Computed values

r²SCAN-L gives HfAu2In (P4/mmm, #123) an electronic density of states near the Fermi level (within about 0.2 eV) of 0.653 states/eV per atom and a mean Fermi speed of 4.973 10⁵ m/s. optB88-vdW gives MoAl4 (I4/m, #87) an electronic density of states near the Fermi level (within about 0.2 eV) of 0.538 states/eV per atom. SCAN gives CuPd2Sn (Fm-3m, #225) an electronic density of states near the Fermi level (within about 0.2 eV) of 0.371 states/eV per atom and a mean Fermi speed of 9.538 10⁵ m/s. DFT-PBEsol gives SrCu2In5 (C2/m, #12) an electronic density of states near the Fermi level (within about 0.2 eV) of 0.307 states/eV per atom.